crystal  case  method  remark  result
amorphous In2O3  In atom (bonded to 5 O at 2.08 to 2.23 Å), defect-free, quenched sample 7  r²SCAN with semicore states  such values missed their lab check, which had only other elements; a learned potential made the glass  ¹¹⁵In C_Q 304 MHz
amorphous In-Zn-O with In:Zn = 5:1  In atom (bonded to 6 O; 3.92 Å from the defect) at an O vacancy holding one H (charge +1; as H on metal; the missing O was bonded to 3 In; nearest metals In at 1.9 Å, In at 2.0 Å, In at 2.1 Å, Zn at 3.5 Å and In at 3.5 Å)  LAK on r²SCAN geometries  such values missed their lab check, which had only other elements; a learned potential made the glass  ¹¹⁵In C_Q -210 MHz
amorphous In-Ga-O with In:Ga = 2:1  In atom (bonded to 5 O at 2.08 to 2.29 Å), defect-free, quenched sample 7  r²SCAN with semicore states  such values missed their lab check, which had only other elements; a learned potential made the glass  ¹¹⁵In C_Q 280 MHz
a-In–Ga–Zn–O with cation ratio In:Ga:Zn = 3:1:1  In atom (with a share of the trapped electrons; neighbours O at 2.13, 2.19, 2.21 and 2.24 Å; nearest metal In at 2.80 Å; 3.03 Å from the defect) at interstitial H (charge -1; as a hydroxyl; nearest metals Zn at 2.3 Å, In at 2.4 Å, In at 2.5 Å, In at 3.0 Å and In at 3.2 Å)  HSE06 on r²SCAN geometries  such values missed their lab check, which had only other elements; a learned potential made the glass; it may ionize in a larger cell; metals trap two of the electrons, and in HSE06 such forms are almost never as stable as charge +1  ¹¹⁵In C_Q 296 MHz; asymmetry ηQ of the quadrupole coupling tensor 0.23